compound; space group; system; theory; remark; result
FeMoPBi; P3m1, no. 156; +1.12% shear strain between [0001] and [1-100]; PBE; -; "density of states at the Fermi level 1.040 states/eV per atom; mean Fermi velocity 2.204 10⁵ m/s; spin polarisation near the Fermi level -46.51 %; largest spin moment on one atom 1.216 μB"
AlTaO4; Pbcn; +2% uniaxial strain along [010]; PBE; doubtful; hole mass (harmonic mean over directions) 1.458 m_e
Cu2OSe; P-4m2, no. 115; +4.5% shear strain between [100] and [001]; MACE-MPA-0 (machine-learned potential); -; "energy relative to the unstrained cell 0.331 meV/atom; shear stress 0.152 GPa"
KHgAs; P6_3/mmc, no. 194; -; MACE-MPA-0 (machine-learned potential); -; formation energy -0.35 eV/atom